Simulation summary

According to LDA, Fe4PdPtB4 [P4/m, tetragonal] (remark: doubtful: it includes the strain energy of another functional's geometry) has an energy relative to the composition-weighted average of Fe2PdB2 and Fe2PtB2 in their P4/mbm forms of 1.595 meV per atom.